Simulation summary

## monoclinic In2Ga2PAs3 (Pm)
PET-OMat-S (machine-learned potential) results
remark: without LO-TO splitting
highest Γ-point phonon frequency: 320 cm^-1

## CoBi (P63/mmc)
PET-OMat-S (machine-learned potential) results
remark: without LO-TO splitting
highest Γ-point phonon frequency: 197 cm^-1

## B2 NiAl (Pm-3m)
PET-MAD-S 1.6 (machine-learned potential) results
remark: without LO-TO splitting
highest Γ-point phonon frequency: 304 cm^-1

## MoSSe, 2D form
GFN1-xTB (tight binding) results
remark: without LO-TO splitting
highest Γ-point phonon frequency: 382 cm^-1

## rhombohedral KNbS3 (R3m)
SevenNet-l3i5+D3(BJ) (machine-learned potential) results
remark: without LO-TO splitting
highest Γ-point phonon frequency: 407 cm^-1

## PdTe2, 2D form
optB88-vdW results
remark: without LO-TO splitting
highest Γ-point phonon frequency: 208 cm^-1

## tetragonal Li6O2ClBr (P4/mmm), uniaxial strain ∥ [001]: +2.4%
MACE-MPA-0 (machine-learned potential) results
remark: without LO-TO splitting
highest Γ-point phonon frequency: 514 cm^-1

## LaGaPb (P63/mmc)
MACE-MPA-0 (machine-learned potential) results
remark: without LO-TO splitting
highest Γ-point phonon frequency: 174 cm^-1

## cubic CsO4Cl (F-43m)
revPBE results
remark: without LO-TO splitting
highest Γ-point phonon frequency: 996 cm^-1

## TiSi4C5 (R3m)
PET-MAD-S 1.6 (machine-learned potential) results
remark: without LO-TO splitting
highest Γ-point phonon frequency: 891 cm^-1

## tetragonal TlLiOS (P4/nmm)
vdW-DF-cx results
remark: without LO-TO splitting
highest Γ-point phonon frequency: 500 cm^-1

## rhombohedral KRbSn2O3 (R-3m), (0001)-plane biaxial strain: +1.6%
DFT-LDA results
remark: without LO-TO splitting
highest Γ-point phonon frequency: 693 cm^-1